Crystal & Space group & System & Method & Remark & Defect formation enthalpy ΔH$_f$ [eV] \\
\hline
Bi1 Sr4 Te3 & Pm$\bar{3}$m & neutral Bi on the Sr site (next to 6 Te), 32-atom supercell, elemental reference states & r²SCAN & - & 3.60 \\
Ta2NbV3N6 & P-6 & neutral N vacancy, 36-atom cell, from the pure elements & TM & doubtful: it includes the strain energy of another functional's geometry & 3.37 \\
Ba1 Mg1 O6 Sr1 Ta1 & F$\bar{4}$3m & neutral O vacancy, 40-atom supercell, elemental reference states & SevenNet-l3i5 (machine-learned potential) & - & -0.33 \\
ordered AlP$_{0.25}$As$_{0.375}$Sb$_{0.375}$ & Cm & neutral Al vacancy (site 1 of 8), 32-atom supercell, elemental reference states & r²SCAN & - & 3.18 \\
In1 Mg7 & Fm$\bar{3}$m & neutral In vacancy, Mg-rich limit, 64-atom supercell & GGA-PBEsol & doubtful & 0.86 \\
Au1 Nb2 Ru2 & P4/mbm & neutral Au vacancy, 30-atom supercell, elemental reference states & PET-OMat-S (machine-learned potential) & - & 2.13 \\
Rb5NaO2Te & P4/mmm & neutral Na vacancy, 36-atom cell, from the pure elements & HSE & doubtful: it includes the strain energy of another functional's geometry & 2.38 \\
Bi1 O6 Pb2 Sc1 & P2$_1$/c & neutral Pb vacancy, 40-atom supercell, elemental reference states & PET-MAD-S 1.6+D3(BJ) (machine-learned potential) & - & 4.31 \\
Mg4 Pt2 Y1 & P4$_2$/mnm & neutral B in an interstitial position, 28-atom supercell, elemental reference states & MACE-MPA-0 (machine-learned potential) & - & 1.10 \\
MgCd2Zn2O5 & I-4m2 & neutral O vacancy (next to 4 Zn), 50-atom cell, from the pure elements & r²SCAN+D3(BJ) & - & 4.13 \\
Au2 Ga2 Sr1 & P4/nmm & neutral Au vacancy (4-fold site), 30-atom supercell, elemental reference states & GGA-PBEsol & - & 1.18 \\
ordered Cd$_{0.75}$Zn$_{0.25}$S$_{0.25}$Se$_{0.75}$ & Amm2 & neutral Se vacancy (next to 3 Cd and 1 Zn), 32-atom supercell, elemental reference states & r²SCAN & - & 2.91 \\
ordered Ge$_{0.0625}$Si$_{0.9375}$ & Pmm2 & neutral Si vacancy (site 3 of 11), Ge-rich limit, 32-atom supercell & HSE & doubtful: it includes the strain energy of another functional's geometry & 4.21 \\
Bi2 Hf1 O6 Sr1 & R3 & neutral O self-interstitial, 30-atom supercell, elemental reference states & MACE-MPA-0 (machine-learned potential) & - & 0.44 \\
ordered SrAg$_2$In$_{1.5}$Al$_{0.5}$ & P$\bar{4}$m2 & neutral Sr vacancy, 30-atom supercell, elemental reference states & SevenNet-0 (machine-learned potential) & - & 2.37 \\
HfZr2Cu & P4/mmm & neutral Zr-on-Cu antisite, 32-atom cell, from the pure elements & HSE & doubtful: it includes the strain energy of another functional's geometry & 2.38 \\
Al8 Cu1 Rh2 & C2/m & neutral Cu on the Rh site, 33-atom supercell, elemental reference states & vdW-DF2 & doubtful: it includes the strain energy of another functional's geometry & 1.92 \\
In6GaP4As3 & P1 & neutral In vacancy (site 1 of 6), 28-atom cell, from the pure elements & LDA & doubtful: it includes the strain energy of another functional's geometry & 3.48 \\
In3Ga4As2Sb5 & P1 & neutral As vacancy (next to 3 Ga and 1 In), 28-atom cell, from the pure elements & HSE & doubtful: it includes the strain energy of another functional's geometry & 2.87 \\
Mg5 Si3 Sr2 & P4mm & neutral H in an interstitial position, 30-atom supercell, elemental reference states & MACE-MPA-0 (machine-learned potential) & - & -0.41 \\
In1 Mg1 Pd14 & P4/mmm & neutral In on the Pd site (site 4 of 5), 32-atom supercell, elemental reference states & LDA & doubtful: it includes the strain energy of another functional's geometry & -0.97 \\
Ge1 Hf2 Sb1 & R3m & neutral Ge vacancy, 28-atom supercell, elemental reference states & BEEF-vdW & doubtful: it includes the strain energy of another functional's geometry & 2.63 \\
Ba1 La1 N1 O1 & Pmc2$_1$ & neutral O vacancy, 32-atom supercell, elemental reference states & GGA-PBEsol & - & 5.75 \\
Cl5 F1 Rb2 Re1 & I4mm & neutral Rb vacancy, 36-atom supercell, elemental reference states & HSE & doubtful: it includes the strain energy of another functional's geometry & 4.89 \\
C1 Si5 & Cmc2$_1$ & neutral F in an interstitial position, C-rich limit, 60-atom supercell & GGA-PBEsol & - & -3.31 \\
Ag12 Al1 Mg3 & P4/mmm & neutral Al self-interstitial, 32-atom supercell, elemental reference states & r²SCAN & doubtful & 2.28 \\
In2 N1 Ni6 & P4/mmm & neutral In vacancy, 36-atom supercell, elemental reference states & HSE & doubtful: it includes the strain energy of another functional's geometry & 2.78 \\
Cs4AuBr3 & Cmmm & neutral Au-on-Br antisite (site 2 of 2), 32-atom cell, from the pure elements & SOGGA & doubtful: it includes the strain energy of another functional's geometry & 3.76 \\
SrLaAgS2Te & Cmcm & neutral S-on-Ag antisite, 36-atom cell, from the pure elements & GGA-PBEsol & - & 1.44 \\
Ba2 Cu4 Sb3 Sn1 & P$\bar{4}$m2 & neutral Ba vacancy, 30-atom supercell, elemental reference states & r²SCAN & - & 3.97 \\
Ga3 Ir2 Ti3 & P$\bar{6}$2m & neutral Ga on the Ti site, 24-atom supercell, elemental reference states & HSE & doubtful: it includes the strain energy of another functional's geometry & 1.45 \\
Co1 Ta1 & P6$_3$/mmc & neutral Co on the Ta site (16-fold site), Co-rich limit, 36-atom supercell & optPBE-vdW & doubtful: it includes the strain energy of another functional's geometry & 0.07 \\